First-principles data

Within PBEsol on HSE06 geometries, a vacancy of Ga in zinc-blende GaP (F-43m) (charge -2, spin 1/2, about C3v symmetry, nucleus: P with 3 Ga at 2.35 to 2.36 Å, with the most spin) (remark: the isotropic part lacks core polarization; in a test radical the isotropic part was over 25% off the all-electron value) is found to have a ³¹P isotropic hyperfine interaction a_iso of 371 MHz and an axial hyperfine parameter b of phosphorus-31 (with A∥ = a + 2b) of 155 MHz.
Within r2SCAN on HSE06 geometries, a vacancy of In in zinc-blende InP (F-43m) (charge -2, spin 1/2, about C3v symmetry, nucleus: P with 3 In at 2.56 Å, with the most spin) (remark: the isotropic part lacks core polarization) is found to have a ³¹P isotropic hyperfine interaction a_iso of 404 MHz and an axial hyperfine parameter b of phosphorus-31 (with A∥ = a + 2b) of 222 MHz.